At the DFT (r2SCAN) level, Al₂AsIn₂N₃ (space group Pm) (remark: without LO-TO splitting) shows a maximum zone-center phonon frequency (no LO-TO splitting) of 635 cm⁻¹.
According to DFT-PBEsol, NiZr₃ (space group P4/mmm) (remark: without LO-TO splitting) has a maximum zone-center phonon frequency (no LO-TO splitting) of 214 cm⁻¹.
At the rVV10 level, H₂HfTe (space group R3̄m) (remark: without LO-TO splitting) shows a maximum zone-center phonon frequency (no LO-TO splitting) of 1234 cm⁻¹.
At the DFT-PBEsol level, AlBaGe₂In (space group P3m1) (remark: without LO-TO splitting) shows a maximum zone-center phonon frequency (no LO-TO splitting) of 252 cm⁻¹.
According to DFT (r2SCAN), C₄SiTa₂V (space group P3m1) (with the lattice vectors of Ta₂NbSiC₄) (remark: without LO-TO splitting) has a maximum zone-center phonon frequency (no LO-TO splitting) of 653 cm⁻¹.
According to DFT-PBEsol, Sc4PAsBi2 (space group P2/m) (remark: without LO-TO splitting) has a maximum zone-center phonon frequency (no LO-TO splitting) of 300 cm⁻¹.
At the DFT (r2SCAN) level, AsAuKNa (space group Ama2) (remark: without LO-TO splitting) shows a maximum zone-center phonon frequency (no LO-TO splitting) of 220 cm⁻¹.
At the PBEsol+D3 level, BrClH₂K₄ (space group P2/m) (remark: without LO-TO splitting) shows a maximum zone-center phonon frequency (no LO-TO splitting) of 617 cm⁻¹.
According to DFT-PBEsol, CuV₃ (space group Cmmm) (remark: without LO-TO splitting) has a maximum zone-center phonon frequency (no LO-TO splitting) of 284 cm⁻¹.
At the PET-OMat-S (machine-learned potential) level, PbSe₅Sn₄ (space group R3̄m) (remark: without LO-TO splitting) shows a maximum zone-center phonon frequency (no LO-TO splitting) of 156 cm⁻¹.
According to DFT-PBEsol, AsBr₃Sr₃ (space group Pm3̄m) (remark: without LO-TO splitting) has a maximum zone-center phonon frequency (no LO-TO splitting) of 150 cm⁻¹.
According to DFT-PBEsol, F₆HgPt (space group R3̄) (remark: without LO-TO splitting) has a maximum zone-center phonon frequency (no LO-TO splitting) of 579 cm⁻¹.
At the DFT-PBEsol level, Mg₄PdSn (space group I422) (with the lattice vectors of Mg₄PdAl) (remark: without LO-TO splitting) shows a maximum zone-center phonon frequency (no LO-TO splitting) of 293 cm⁻¹.
At the PET-OMAD-S+D3(BJ) (machine-learned potential) level, Li₂Nb₂SSe₃ (space group P3m1) (ε_[112̄0] = +1.5%, uniaxial) (remark: without LO-TO splitting) shows a maximum zone-center phonon frequency (no LO-TO splitting) of 408 cm⁻¹.
According to PET-OMAD-S (machine-learned potential), GePb₅Sn₂ (space group Cmm2) ((001) biaxial strain, ε = +1%) (remark: without LO-TO splitting) has a maximum zone-center phonon frequency (no LO-TO splitting) of 182 cm⁻¹.
At the DFT-PBEsol level, PtPdSi4 (space group P4/mmm) (remark: without LO-TO splitting) shows a maximum zone-center phonon frequency (no LO-TO splitting) of 387 cm⁻¹.
According to PET-MAD-S 1.6 (machine-learned potential), Al₃Ge₂La₃Rh (space group P6̄2m) (remark: without LO-TO splitting) has a maximum zone-center phonon frequency (no LO-TO splitting) of 290 cm⁻¹.
At the DFT (r2SCAN) level, IrIn6 (space group P4/mmm) (-1.5% biaxial strain in the (110) plane) (remark: without LO-TO splitting) shows a maximum zone-center phonon frequency (no LO-TO splitting) of 164 cm⁻¹.
According to PBEsol+D3(BJ), BiCuSn (space group F4̄3m) (at 1.5 GPa) (remark: without LO-TO splitting) has a maximum zone-center phonon frequency (no LO-TO splitting) of 132 cm⁻¹.
According to DFT-PBEsol, AsCaIr (space group P6̄m2) (remark: without LO-TO splitting) has a maximum zone-center phonon frequency (no LO-TO splitting) of 267 cm⁻¹.
At the MACE-MPA-0 (machine-learned potential) level, YCuGa5 (space group P4/mmm) (remark: without LO-TO splitting) shows a maximum zone-center phonon frequency (no LO-TO splitting) of 213 cm⁻¹.
According to DFT-PBEsol, CuGeY (space group P6₃mc) (remark: without LO-TO splitting) has a maximum zone-center phonon frequency (no LO-TO splitting) of 233 cm⁻¹.
According to DFT (LDA), AlP (space group P4₂/mnm) (remark: without LO-TO splitting) has a maximum zone-center phonon frequency (no LO-TO splitting) of 469 cm⁻¹.
According to r²SCAN+D3(BJ), BaIn2O4 (space group Fd-3m) (at 6 GPa) (remark: without LO-TO splitting) has a maximum zone-center phonon frequency (no LO-TO splitting) of 636 cm⁻¹.
According to PET-OMAD-S (machine-learned potential), In2Al3Sb4As (space group R3m) (remark: without LO-TO splitting) has a maximum zone-center phonon frequency (no LO-TO splitting) of 346 cm⁻¹.
According to DFT-PBEsol, Au₅PZr (space group P4/mmm) (remark: without LO-TO splitting) has a maximum zone-center phonon frequency (no LO-TO splitting) of 213 cm⁻¹.
According to hybrid DFT (HSE06), CdMgS₄Zn₂ (space group P4̄2m) ((001) biaxial strain, ε = -1%) (remark: without LO-TO splitting) has a maximum zone-center phonon frequency (no LO-TO splitting) of 358 cm⁻¹.
According to DFT (r2SCAN), AgRbTe (space group P6₃/mmc) (remark: without LO-TO splitting) has a maximum zone-center phonon frequency (no LO-TO splitting) of 131 cm⁻¹.
At the DFT (r2SCAN) level, HgP₂ (space group Pna2₁) (+1.5% strain along [001], no Poisson relaxation) (remark: without LO-TO splitting) shows a maximum zone-center phonon frequency (no LO-TO splitting) of 456 cm⁻¹.
At the GAM level, Hg₇PbSSe₇ (space group P3m1) (remark: without LO-TO splitting) shows a maximum zone-center phonon frequency (no LO-TO splitting) of 202 cm⁻¹.
At the HISS level, O₆Ra₂SeZn (space group Fm3̄m) (with the lattice vectors of Ra₂ZnTeO₆) (remark: without LO-TO splitting) shows a maximum zone-center phonon frequency (no LO-TO splitting) of 653 cm⁻¹.
At the PET-MAD-S 1.6 (machine-learned potential) level, Ge₄SSe₄Sn (space group R3m) (ε_[11̄00] = +1.5%, uniaxial) (remark: without LO-TO splitting) shows a maximum zone-center phonon frequency (no LO-TO splitting) of 256 cm⁻¹.